DFT results

HSE06 hybrid DFT gives a complex of a Ti substitutional on Hf and a N substitutional on O in ordered Hf0.5Zr0.5O2 in Pc, no. 7 (polar orthorhombic phase, Hf and Zr in alternate (001) planes, charge 0, spin 1/2, on the O site with 2 Hf and 1 Zr at a mean 2.11 Å, about C1 symmetry, nucleus: Ti with 1 N at 1.94 Å and 6 O at 2.02 to 2.32 Å, part of the defect, 1.94 Å from the atom with the most spin) (remark: transition-metal guests' couplings missed their lab check; this charge is never the stable one) an isotropic ⁴⁷Ti hyperfine coupling a of 4.56 MHz and an axial ⁴⁷Ti hyperfine coupling b (A∥ = a + 2b) of -0.37 MHz.
r²SCAN on HSE06 geometries gives a Mo substitutional on Ti in rutile (TiO2) (charge -1, spin 3/2, about D2h symmetry, nucleus: Ti with 6 O at 1.90 to 2.01 Å, 2.95 Å from the atom with the most spin, mean of 2 alike) (remark: hardly checked against measurements for such a metal; much of the isotropic part may be the PAW potential's error; the orbital term is left out, and may be large; in a test radical the isotropic part was over 25% off the all-electron value) an isotropic ⁴⁷Ti hyperfine coupling a of -0.95 MHz.
PBEsol on HSE06 geometries gives a complex of a Ti substitutional on Si and a Si antisite on the N site in β-Si3N4 in P6_3/m, no. 176 (charge 0, spin 1/2, on the N site with 3 Si at a mean 1.73 Å, about Cs symmetry, nucleus: Ti with 4 N at 2.15 to 2.52 Å and 1 Si at 2.32 Å, part of the defect and with the most spin) (remark: transition-metal guests' couplings missed their lab check; much of the isotropic part may be the PAW potential's error; the orbital term is left out, and may be large) an isotropic ⁴⁷Ti hyperfine coupling a of 30.9 MHz.
DD-PBE0 on HSE06 geometries predicts that Os on Ti's site in tetragonal SrTiO3 in I4/mcm (charge +3, spin 1/2, about C1 symmetry, nucleus: Ti with 6 O at 1.86 to 2.11 Å, 4.0 Å from the atom with the most spin, mean of 2 alike) (remark: hardly checked against measurements for such a metal; some of the distortion may be the host's own) has an isotropic ⁴⁷Ti hyperfine coupling a of 0.57 MHz and an axial ⁴⁷Ti hyperfine coupling b (A∥ = a + 2b) of -0.03 MHz.
DD-PBE0 on HSE06 geometries predicts that a Ti substitutional on Hf in orthorhombic Hf1 O2 in Pca2_1, no. 29 (charge -1, spin 1/2, about C1 symmetry, nucleus: Ti with 7 O at 2.03 to 2.39 Å, part of the defect and with the most spin) (remark: transition-metal guests' couplings missed their lab check; much of the isotropic part may be the PAW potential's error; the electron may be partly the host's own; the orbital term is left out, and may be large) has an isotropic ⁴⁷Ti hyperfine coupling a of 43.2 MHz.
HSE06 hybrid DFT gives an interstitial Ti atom in As1 Ga1 (charge +1, spin 3/2, about Td symmetry, nucleus: Ti with 4 Ga at 2.63 Å and 6 As at 2.85 Å, part of the defect and with the most spin) (remark: transition-metal guests' couplings missed their lab check; much of the isotropic part may be the PAW potential's error; the orbital term is left out, and may be large) an isotropic ⁴⁷Ti hyperfine coupling a of 21.3 MHz.
HSE06 hybrid DFT predicts that Ti on Si's site next to interstitial C in 4H-SiC in P63mc (4H polytype, charge +1, spin 1/2, on the quasi-cubic site of Si, about Cs symmetry, nucleus: Ti with 6 C at 1.98 to 2.59 Å, part of the defect, 2.31 Å from the atom with the most spin) (remark: transition-metal guests' couplings missed their lab check; this charge is never the stable one; much of the isotropic part may be the PAW potential's error; the orbital term is left out, and may be large) has an isotropic ⁴⁷Ti hyperfine coupling a of 16.4 MHz.
r²SCAN on HSE06 geometries predicts that Ti on Al's site in wurtzite AlN in P63mc (charge -1, spin 1, about C3v symmetry, nucleus: Ti with 4 N at 2.07 to 2.22 Å, part of the defect and with the most spin) (remark: transition-metal guests' couplings missed their lab check; much of the isotropic part may be the PAW potential's error; the orbital term is left out, and may be large; in a test radical the isotropic part was over 25% off the all-electron value) has an isotropic ⁴⁷Ti hyperfine coupling a of 15.2 MHz.
r²SCAN on HSE06 geometries gives a complex of a Ti substitutional on Hf and a Si antisite on the Hf site in zircon-type HfSiO4 (charge -1, spin 1/2, about Cs symmetry, nucleus: Ti with 7 O at 1.97 to 2.21 Å, part of the defect and with the most spin) (remark: transition-metal guests' couplings missed their lab check; much of the isotropic part may be the PAW potential's error; the orbital term is left out, and may be large; in a test radical the isotropic part was over 25% off the all-electron value) an isotropic ⁴⁷Ti hyperfine coupling a of 24.3 MHz.